{"compound": "the reaction MoOBr4* → MoBr4* + O* on Si-terminated hexagonal MoSi2(10-11)", "method": "harmonic transition-state theory on rev-vdW-DF2", "remark": "this method missed its lab check on barriers; only an estimate, as no saddle converged; further bonds break past the saddle", "common logarithm of the reaction probability per molecule striking the surface from the gas at 300 °C": 0.0}
{"compound": "reaction Ru(C2H5)Cp(CO)2* → Ru(cyclo[CCHCHCHCH])(C2H5)(CO)2* + H* on Ru(0001) precovered with 1.9 (Cp) per nm²", "system": "A = 1.59 nm²", "method": "harmonic transition-state theory on RPBE//rev-vdW-DF2", "remark": "may be too fast, as any rise to the separated fragments isn't counted", "log10 of the unblocked reaction probability per gas-surface encounter at 300 °C (no blocking by the layer)": -12.7}
{"compound": "the reaction Ir(EtCp)(cod)* → Ir(cod)* + (EtCp)* on Ir(111) precovered with 0.6 (EtCp) per nm²", "system": "1.61 nm² cell, cod: 1,5-cyclooctadiene", "method": "harmonic transition-state theory on rev-vdW-DF2", "remark": "this method missed its lab check on clean surfaces' barriers; a lower path, on which other bonds change too, may exist; any barrier to entering the layer is left out; the saddle is mainly another motion than the bond's breaking; may be too fast, as any rise to the separated fragments isn't counted", "log10 of the unblocked reaction probability per gas-surface encounter at 300 °C (no blocking by the layer)": -4.0}
{"compound": "MoOCl4* → MoCl4* + O* on Mo(110) precovered with 7.1 CH3/nm²", "system": "A = 1.12 nm²", "method": "harmonic transition-state theory on RPBE//rev-vdW-DF2", "remark": "the barrier may be too high, as the path starts above the reactants' lowest state; the layer rearranges into a higher form than its reference, and a lower one may exist; may be too fast, as any rise to the separated fragments isn't counted", "log10 of the unblocked reaction probability per gas-surface encounter at 300 °C (no blocking by the layer)": -14.4}